Crystal & Symmetry & Case & Functional & Remark & E_vac − EF [eV] \\
\hline
Zr₂Co₂Al & Immm, no. 71 & (010) surface plane, 15.6 Å thick & r²SCAN+rVV10 & - & 4.28 \\
Ag₂ZnIn & I4/mmm, no. 139 & (100) surface plane, 8.3 Å thick & DFT-PBEsol & - & 4.37 \\
Fe₂Co₃ & R3̄m, no. 166 & (0001) surface plane, 4.0 Å thick & DFT-HSE06 & - & 3.96 \\
Ti₂InN MAX phase & - & (101̄0) surface plane, 13.2 Å thick & DFT-PBEsol & - & 3.64 \\
RhAl₃ & P6₃/mmc, no. 194 & (112̄0) surface plane, 6.4 Å thick & DFT-HSE06 & doubtful & 4.56 \\
AuCu₃Sn₄ & P3̄m1, no. 164 & (101̄0) surface plane, 7.2 Å thick & DFT-PBEsol & - & 4.25 \\
In₂GaN₃ & P3̄m1, no. 164 & (101̄0) surface plane, 5.5 Å thick & DFT-r2SCAN & - & 5.21 \\
Ti₄Ru & R3̄m, no. 166 & (101̄0) surface plane, 7.7 Å thick & HSE03 & - & 3.45 \\